Simulation summary

compound, system, functional, remark, result
O-vacancy defect in an a-In-Zn-O film composition of In:Zn = 1:5 (atomic), "mean over 11 sites with 4 Zn around the O site, Fermi level at the conduction band minimum, against ½O2", HSE, a learned potential made the glass; not checked against measurements, E_f (q = +2) 2.49 eV
CHCHC adsorbed on Rh(111), -, RPBE//rev-vdW-DF2, the same calculation in rev-vdW-DF2 missed its lab check, ΔE_form (ref. CH4(g) and H2(g)) 4.23 eV